Simulation summary

Within hybrid DFT (HSE06), Gd3La5O12 (01-1) (space group P1, No. 1) (LaO-terminated, with O beneath, from the bulk band edges) is found to have an E_vac − E_VBM of 5.14 eV.

Within r2SCAN+rVV10, CrPSe3 (001) (space group P2_1/m, No. 11) (PSe-terminated, with 2 Se beneath) is found to have a cleavage energy of 19.3 meV Å⁻² and a tensile surface stress τ averaged over in-plane directions of 0.0 N/m.

Within DFT (r2SCAN), a random solid solution of MgTixGe1−xO3 (x = 0.25) (space group R-3, No. 148) is found to have a ΔEf of -2.56 eV per atom.

Within hybrid DFT (HSE06), a Zn interstitial in ZnSe (remark: further charges may be stable) is found to have a (2+/0) thermodynamic transition level above the valence band edge of 2.11 eV and a (2+/0) thermodynamic transition level below the conduction band edge of 0.31 eV.

The (210) surface of cubic CaTiO3 (space group Pm-3m) (ending in TiO2 over CaO, from the bulk band edges) was studied in hybrid DFT (HSE06), where its E_vac − E_VBM equals 6.64 eV.

A random alloy of Sr2Co0.25Ca0.75WO6 (space group P-1) was studied in r2SCAN+U, where its site-averaged size of the atomic-sphere spin moment on cobalt equals 2.65 μ_B.

Li in an interstitial position in MoO3 (space group P6_3/m, No. 176) was studied in DD-RSH-CAM (remark: further charges may be stable), where its (+/0) thermodynamic transition level above the valence band edge equals 4.87 eV and its (+/0) thermodynamic transition level below the conduction band edge equals 1.15 eV.

HgLiCsTe2 (space group I-4m2, No. 119) was studied in r2SCAN+rVV10 with HSE06 band edges, where its Fermi-level limit for hole doping measured upward from the top of the valence band equals -0.11 eV and its n-type doping limit (E_CBM − EF) equals 0.27 eV.

Within DFT (r2SCAN), Sn8Fe7 (100) (space group P2/m, No. 10) (Fe-terminated, with Sn beneath) is found to have an E_vac − EF of 4.16 eV.

Within DFT (r2SCAN), a random solid solution of Ni21Sn2P1.333B4.667 (space group Fm-3m, No. 225) is found to have a mixing energy of 8.6 meV atom⁻¹, a ΔH_mix/[x(1 − x)] of 0.240 eV per shared site, a net spin magnetic moment per atom of 0.04 μB per atom, a mass per unit volume of 8.70 g/cc and an excess volume over the linear Vegard interpolation between end members of 0.1 %.

H in an interstitial position in In2GeS4 (space group Pnma, No. 62) was studied in r2SCAN with HSE06 band edges, where its (+/−) thermodynamic transition level above the valence band edge equals 1.08 eV and its (+/−) thermodynamic transition level below the conduction band edge equals 0.21 eV.

SnGe2I6 (space group C2/m, No. 12) was studied in r2SCAN+rVV10, where its E_hull equals 7 meV atom⁻¹, its cohesive energy equals 2.63 eV per atom, its mass per unit volume equals 5.04 g/cc and its ΔHf (incl. SOC) equals -0.358 eV per atom.